We ran r2SCAN on monoclinic KGaH3BP2O10 (space group C2/c) (remark: has imaginary modes) and found that its frequency of the most unstable phonon mode is -478 cm⁻¹, its ω_max is 3634 cm⁻¹ and its highest zone-center longitudinal optical phonon frequency is 3634 cm⁻¹.